Simulation summary

- Ta$_{3}$Hf$_{2}$YbGe$_{3}$ (I4/mmm): r²SCAN atomic volume 19 Å³/atom